According to DFT (PBEsol), a Mg atom occupying an In lattice site (site 1 of 3) in Pt₃In₂ in P6₃/mmc, no. 194 (1 in 16) has a ΔE_sub of -0.32 eV.
At the r2SCAN meta-GGA level, ScHfIr₂ in P4/mmm, no. 123 shows a unit cell dimension a of 3.120 Å, a cell length c of 7.009 Å, a theoretical density of 14.79 g cm⁻³, an average nearest-neighbor distance ⟨dNN⟩ of 2.807 Å and a minimum distance between any two atoms of 2.797 Å.
At the HSE06 hybrid DFT level, neutral Li on the Cr site in NaLi₂CrO₄ in I-42m, no. 121 (32-atom cell) (remark: doubtful) shows a calculated largest energy gap near the Fermi level of 1.251 eV.
According to r2SCAN meta-GGA, the (110) surface of HfZr4Ag in P4/mmm (6.6 Å film) has an average nearest-neighbor distance ⟨dNN⟩ of 3.000 Å, a geometric slab thickness excluding atomic radii of 4.443 Å and a minimum distance between any two atoms of 2.938 Å.